compound, space group, method, ε(0), experiment
AlPO4 (aluminium phosphate), "P2/c, monoclinic", PBEsol, 11.7, AlPO4 (phase not stated): static permittivity 3 (microwave dielectric ceramic)
In2Al5P3As4, "R3m, rhombohedral", r2SCAN, 10.7, -